| crystal | symmetry | case | method | calculated bandgap [eV] |
|---|---|---|---|---|
| AsBaMn | #129 | cell parameters taken from BaMnP | HSEsol | 0.0 |
| AlAsS3Sc3 | #71 | - | DFT-PBEsol | 0.0 |
| AlAuV | #63 | - | r2SCAN+D3(BJ)-ATM | 0.0 |
| CaCd2Sr | #38 | - | DFT-PBEsol | 0.0 |
| tellurium disulfide | #164 | +3% (0001) biaxial strain | TASK | 0.2 |
| InGa3P3Sb | P3m1 | +0.8% biaxial strain in the (11-20) plane | DFT-HSE06 | 0.3 |
| cadmium orthosilicate | #164 | - | DFT-HSE06 | 3.0 |
| GeSiC2 | P-6m2 | - | M11 | 6.5 |